Computed values

With PBEsol ΔSCF on r2SCAN+rVV10 geometries, we obtain for a surface Ru atom (bonded to O and 9 Ru, and to S of the adsorbate; 1.1 Å below the adsorbate-free surface's top heavy atom; one of 2 alike) beside intact adsorbed SO2 on Ru(0001) with one hcp-bound O atom per four top-layer Ru atoms (2×2 periodicity) (adsorbed at an areal density of 0.99/nm²) a Ru 3d5/2 core-level binding energy relative to EF (calibrated against one experimental peak) of 280.02 eV and a Ru 3d5/2 chemical shift referenced to the substrate's own Ru 3d5/2 line of 0.03 eV.